rhombohedral cadmium tin bromide CdSnBr₆ [R-3, no. 148] by DFT-HSE06 → bulk modulus 20 GPa
rhombohedral Sn₇S₃Se₄ [R3m, no. 160] by DFT-PBEsol → bulk modulus 58 GPa
monoclinic Cs₆H₄IBr [C2/m, no. 12] by DFT-PBEsol → mean electron effective mass 0.49 electron masses
monoclinic Ag₂In₂Te₃Se [C2, no. 5] by DFT-HSE06 → mean electron effective mass 0.09 electron masses
trigonal AlPSiS [P3m1, no. 156] by rVV10 → volume 21.7 Å³ per atom
Lu2CoNi3 [R-3m] by PBEsol+SOC → net magnetic moment 0.12 μB per atom
hexagonal CdSnSSe [P-6m2, no. 187], same cell size and shape as CdPbSSe by HISS+SOC → computed smallest direct gap 0.708 eV
tetragonal intermetallic Co₂RhAl₃ [P4/mmm, no. 123] by AM05+SOC → density of states within about 0.2 eV of the Fermi level 0.457 states/eV per atom, largest spin moment on one atom 0.012 μB
tetragonal intermetallic SrCa₃Zn₂ [P4mm, no. 99] by DFT-HSE06 → density of states within about 0.2 eV of the Fermi level 0.656 states/eV per atom, shear modulus (Hill average) 15.29 GPa, Young's modulus (Hill average) 37.41 GPa, elastic constant C11 41.81 GPa, elastic constant C12 11.86 GPa, elastic constant C13 15.83 GPa
monoclinic Bi₂Te₂O₇ [C2/m, no. 12], +2% [100] uniaxial strain by DFT-PBEsol → energy relative to the unstrained cell 2.283 meV/atom, uniaxial stress, positive in tension 2.299 GPa
hexagonal barium palladium gold phosphide Ba₂PdAuP₂ [P-6m2, no. 187], under an applied pressure of 6 GPa by DFT-r2SCAN (remark: without LO-TO splitting) → highest zone-center phonon frequency 287 cm⁻¹
orthorhombic intermetallic ScAgGa [Imm2, no. 44] by MS-B86bl → volume 18.6 Å³ per atom